Simulation summary

formula	space group	case	functional	result
TiSi	Cmmm, #65	+1.5% uniaxial strain parallel to [001]	DFT-PBE	longest Si–neighbour distance in the first coordination sphere 2.846 Å; mean lateral strain ε$_{lat}$ -0.642 %
SnGeSi5C5	Cm	+2% biaxial strain in the (001) plane	DFT-r2SCAN	longest Si–neighbour distance in the first coordination sphere 1.946 Å; ε$_{zz}$ (z normal to the (001) plane) -0.938 %
Pt3PdGeSi3	Pm	+3% biaxial strain in the (100) plane	DFT-r2SCAN	longest Si–neighbour distance in the first coordination sphere 2.958 Å; ε$_{zz}$ (z normal to the (100) plane) -2.546 %
Ni2GeSi	P21/m	+1% uniaxial strain along [010]	DFT-PBE	longest Si–neighbour distance in the first coordination sphere 2.418 Å; mean lateral strain ε$_{lat}$ -0.405 %
Sn3Ge2Si	Cm	-3.6% uniaxial strain along [100]	DFT-r2SCAN	longest Si–neighbour distance in the first coordination sphere 2.607 Å; mean lateral strain ε$_{lat}$ 0.756 %
TiNbSi$_{4}$	Amm2, #38	ε$_{biax}$ = -3% in the (001) plane	DFT-PBE	longest Si–neighbour distance in the first coordination sphere 2.822 Å; ε$_{zz}$ (z normal to the (001) plane) 2.514 %
W$_{3}$MoSi$_{8}$	C2/m, #12	+1.5% uniaxial strain parallel to [010]	DFT-PBEsol	longest Si–neighbour distance in the first coordination sphere 2.637 Å; mean lateral strain ε$_{lat}$ -0.279 %
Pt$_{3}$NiSi$_{4}$	Pm, #6	ε$_{biax}$ = -2% in the (001) plane	DFT-PBE	longest Si–neighbour distance in the first coordination sphere 2.687 Å; ε$_{zz}$ (z normal to the (001) plane) 2.061 %
ScNbSi2	Pmn21	+1.2% biaxial strain in the (010) plane	DFT-PBEsol	longest Si–neighbour distance in the first coordination sphere 2.925 Å; ε$_{zz}$ (z normal to the (010) plane) -0.972 %
Ti$_{3}$Pd$_{4}$NiSi$_{8}$	Pm, #6	-0.5% uniaxial strain parallel to [100]	DFT-PBE	longest Si–neighbour distance in the first coordination sphere 3.013 Å; mean lateral strain ε$_{lat}$ 0.200 %
GeSiN$_{2}$O	Cc, #9	ε$_{biax}$ = -3% in the (010) plane	DFT-PBEsol	longest Si–neighbour distance in the first coordination sphere 1.727 Å; ε$_{zz}$ (z normal to the (010) plane) 1.353 %
GeSi$_{3}$O$_{8}$	Fmm2, #42	6 GPa	DFT-r2SCAN	longest Si–neighbour distance in the first coordination sphere 1.597 Å; relative volume change -4.392 %
orthorhombic SiSe$_{2}$	-	-	r2SCAN+D3(BJ)	longest Si–neighbour distance in the first coordination sphere 2.280 Å
PtPd$_{2}$NiSi$_{4}$	Pm, #6	ε$_{biax}$ = -1.6% in the (001) plane	DFT-PBE	longest Si–neighbour distance in the first coordination sphere 2.831 Å; ε$_{zz}$ (z normal to the (001) plane) 1.639 %
SnSiO4	P2	+2% uniaxial strain along [010]	DFT-r2SCAN	longest Si–neighbour distance in the first coordination sphere 1.644 Å; mean lateral strain ε$_{lat}$ -0.381 %
RuPd$_{2}$Ni$_{3}$Si$_{3}$	Amm2, #38	ε$_{biax}$ = +3% in the (001) plane	DFT-PBEsol	longest Si–neighbour distance in the first coordination sphere 2.605 Å; ε$_{zz}$ (z normal to the (001) plane) -3.567 %
Si$_{4}$GeC$_{3}$	Cm, #8	+0.75% uniaxial strain parallel to [010]	DFT-PBE	longest Si–neighbour distance in the first coordination sphere 2.116 Å; mean lateral strain ε$_{lat}$ -0.177 %
orthorhombic NiSi	Pnma, #62	-	DFT-PBE	longest Si–neighbour distance in the first coordination sphere 2.674 Å
orthorhombic tridymite (SiO$_{2}$)	C222$_{1}$, #20	ε$_{biax}$ = -1.2% in the (001) plane	DFT-PBE	longest Si–neighbour distance in the first coordination sphere 1.626 Å; ε$_{zz}$ (z normal to the (001) plane) 0.084 %
Co4HfZrSi4	C2/m	+0.75% uniaxial strain along [001]	DFT-PBE	longest Si–neighbour distance in the first coordination sphere 2.342 Å; mean lateral strain ε$_{lat}$ -0.209 %
MnP-type IrSi	Pnma, #62	-	DFT-r2SCAN	longest Si–neighbour distance in the first coordination sphere 2.709 Å
ZrTi$_{3}$Si$_{4}$	Pmm2, #25	-	DFT-PBE	longest Si–neighbour distance in the first coordination sphere 3.234 Å
W$_{10}$GeSi$_{5}$	Fmm2, #42	+2.4% uniaxial strain parallel to [010]	DFT-PBEsol	longest Si–neighbour distance in the first coordination sphere 2.833 Å; mean lateral strain ε$_{lat}$ -0.663 %
Ba$_{3}$Al$_{2}$Si$_{2}$	Immm, #71	-	DFT-PBEsol	longest Si–neighbour distance in the first coordination sphere 2.524 Å
TiZr$_{2}$Ta$_{5}$Si$_{4}$	Cmm2, #35	-2% uniaxial strain parallel to [010]	DFT-r2SCAN	longest Si–neighbour distance in the first coordination sphere 2.685 Å; mean lateral strain ε$_{lat}$ 0.501 %
IrCoNi$_{2}$Si$_{4}$	Pm, #6	ε$_{biax}$ = +1.2% in the (001) plane	DFT-PBEsol	longest Si–neighbour distance in the first coordination sphere 2.738 Å; ε$_{zz}$ (z normal to the (001) plane) -1.185 %
Pt$_{5}$RuGe$_{2}$Si	Pm, #6	ε$_{biax}$ = -2% in the (100) plane	DFT-PBE	longest Si–neighbour distance in the first coordination sphere 2.593 Å; ε$_{zz}$ (z normal to the (100) plane) 2.994 %
Ni$_{4}$SiGe$_{3}$	Pm, #6	ε$_{biax}$ = -1.5% in the (010) plane	DFT-PBEsol	longest Si–neighbour distance in the first coordination sphere 2.416 Å; ε$_{zz}$ (z normal to the (010) plane) 1.995 %
Ti$_{2}$IrNiSi$_{2}$	P2$_{1}$/m, #11	-1.5% uniaxial strain parallel to [001]	DFT-PBE	longest Si–neighbour distance in the first coordination sphere 2.701 Å; mean lateral strain ε$_{lat}$ 0.511 %
SiGe	Cm, #8	+1.5% uniaxial strain parallel to [100]	DFT (LDA)	longest Si–neighbour distance in the first coordination sphere 2.416 Å; mean lateral strain ε$_{lat}$ -0.334 %
LuScSi$_{2}$O$_{7}$	C2, #5	ε$_{biax}$ = +0.8% in the (010) plane	DFT-PBEsol	longest Si–neighbour distance in the first coordination sphere 1.644 Å; ε$_{zz}$ (z normal to the (010) plane) -0.853 %
TiGeSiO$_{6}$	P2, #3	-1% uniaxial strain parallel to [010]	DFT-r2SCAN	longest Si–neighbour distance in the first coordination sphere 1.619 Å; mean lateral strain ε$_{lat}$ 0.435 %